Simulation summary

| crystal | system | theory | remark | O vacancy filling energy relative to ½F2 (q = 0 empty, q = +1 filled, EF at the CBM, negative if exothermic) [eV] | O vacancy filling energy relative to ½F2 (q = +2 empty, q = +1 filled, EF at the CBM, negative if exothermic) [eV] |
|---|---|---|---|---|---|
| F on O's site in amorphous InGaZnO4 | at an O site originally bonded to Ga at 1.92 Å, Zn at 2.00 Å, Ga at 2.11 Å, In at 2.25 Å | HSE06 (relaxed in HSE06) | a learned potential made the glass; not checked against measurements; one site in one model | -5.04 | -4.73 |